First-principles data

Si-H bond breaking by aqueous OH⁻ etchant on silicon (Si(SiH<sub>3</sub>)F<sub>2</sub>-H cluster model) (with 3 extra explicit water molecules and 1 M etchant, via an associative route) was studied in ωB97M-V/C-PCM//B3LYP-D4 (remark: this method missed its lab check; no saddle was found, so a constrained structure stands in for it; in ωB97M-V/SMD it lies below a neighboring minimum, so is no barrier from that side), where its Gibbs free energy of the first transition state (Si-O bond formation and H transfer) relative to the separated reactants at 25 °C equals 39.2 kJ mol⁻¹.